Computed values

Ag2BeSnTe4 (space group I-4, tetragonal), wavelength: 850, thickness: 800, diameter: 10, bias: 2.8, gap: HSE06, bands: hse06, electron mobility: 1100 / HSE06, with r²SCAN's spin-orbit correction (remark: with an input set by hand) / computed bandgap of the photodiode absorber: 0.93 eV